## La2Pt3GaSi4 (C222), Lu substituting for La, 1 in 6
PBEsol results
density of states within about 0.4 eV of the Fermi level: 0.323 states/eV per atom

## In8Sn3 (C2/m)
GAM results
density of states within about 0.4 eV of the Fermi level: 0.475 states/eV per atom